With sX-LDA, we obtain for CuSiO3 (Pmma) (remark: not the ground state) a calculated ε(lowest unoccupied) − ε(highest occupied) of 5.356 eV and a largest local magnetic moment (spin contribution) of 0.828 Bohr magnetons.
With mBJ, we obtain for a neutral vacant Sb site (Va$_{Sb}$) (site 2 of 2) in trigonal Al$_4$PAsSb$_2$ (No. 156) (simulation box of 32 atoms) (remark: doubtful: the moment doesn't fit the electron count, so bands are partly filled on this k-mesh) a calculated ε(lowest unoccupied) − ε(highest occupied) of 0.000 eV.
Calculations on Ba3ZrFe2O9 (P-3m1) with DFT (PBEsol) (remark: doubtful: the moment doesn't fit the electron count, so bands are partly filled on this k-mesh) yield a calculated ε(lowest unoccupied) − ε(highest occupied) of 0.000 eV.
With DFT (r2SCAN), we obtain for Cu substituting for Ni in NbNi3Se4 (P-43m) (1 in 12) a calculated ε(lowest unoccupied) − ε(highest occupied) of 0.000 eV.
With PBEsol+U, we obtain for Te substituting for Si in C40 CrSi2 (P6222) (1 in 18) (remark: doubtful: the moment doesn't fit the electron count, so bands are partly filled on this k-mesh) a calculated ε(lowest unoccupied) − ε(highest occupied) of 0.000 eV.
With LC-ωPBE, we obtain for a neutral vacant Rb site (Va$_{Rb}$) in trigonal Rb$_2$LiTiCl$_6$ (No. 164) (simulation box of 30 atoms) a calculated ε(lowest unoccupied) − ε(highest occupied) of 0.000 eV, a total spin magnetic moment of the cell of 2 Bohr magnetons and a largest local magnetic moment (spin contribution) of 0.616 Bohr magnetons.
With rev-vdW-DF2, we obtain for tetragonal In$_2$GeTe (No. 122) a calculated ε(lowest unoccupied) − ε(highest occupied) of 0.000 eV.
Calculations on a P atom occupying a Se lattice site (P$_{Se}$) in trigonal WMoS$_3$Se (No. 164) (substituted fraction x = 1/6) with r2SCAN+D3(BJ) yield a calculated ε(lowest unoccupied) − ε(highest occupied) of 0.000 eV.
With DFT (PBEsol), we obtain for W substituting for Sn in Cu2HgSnTe4 (I-42m) (1 in 4) (remark: doubtful: the moment doesn't fit the electron count, so bands are partly filled on this k-mesh) a calculated ε(lowest unoccupied) − ε(highest occupied) of 0.000 eV.
With hybrid DFT (HSE06), we obtain for a neutral Te self-interstitial (Te$_{i}$) in tetragonal La$_2$BiSbTe$_2$ (No. 115) (simulation box of 24 atoms) a calculated ε(lowest unoccupied) − ε(highest occupied) of 0.000 eV.
Calculations on Fe substituting for Nb in Sr2AlNbO6 (Fm-3m) (1 in 4) with hybrid DFT (HSE06) yield a calculated ε(lowest unoccupied) − ε(highest occupied) of 1.827 eV, a total spin magnetic moment of the cell of 3 Bohr magnetons and a largest local magnetic moment (spin contribution) of 2.886 Bohr magnetons.
Calculations on Cr substituting for In (site 1 of 2) in epsilon-InSe (P-6m2) (25% Cr) with rVV10 (remark: doubtful: the moment doesn't fit the electron count, so bands are partly filled on this k-mesh) yield a calculated ε(lowest unoccupied) − ε(highest occupied) of 0.000 eV.
Calculations on Pb substituting for Ga in In5GaSe3S3 (P3m1) (1 in 4) with HSE06+D3(BJ) yield a calculated ε(lowest unoccupied) − ε(highest occupied) of 0.000 eV.
Calculations on a Te atom occupying an Al lattice site (Te$_{Al}$) (site 1 of 2) in monoclinic strontium dialuminate (No. 15) (substituted fraction x = 1/8) with BEEF-vdW yield a calculated ε(lowest unoccupied) − ε(highest occupied) of 0.723 eV.
Calculations on a neutral vacant Ga site (Va$_{Ga}$) (site 2 of 4) in trigonal Ga$_4$Al$_2$P$_3$Sb$_3$ (No. 156) (simulation box of 36 atoms) with B3LYP (remark: doubtful) yield a calculated ε(lowest unoccupied) − ε(highest occupied) of 0.000 eV, a total spin magnetic moment of the cell of 0.500 Bohr magnetons and a largest local magnetic moment (spin contribution) of 0.075 Bohr magnetons.
Calculations on a neutral vacant Sb site (Va$_{Sb}$) (site 2 of 6) in triclinic InGa$_5$Sb$_6$ (No. 1) (simulation box of 24 atoms) with hybrid DFT (HSE06) yield a calculated ε(lowest unoccupied) − ε(highest occupied) of 0.000 eV.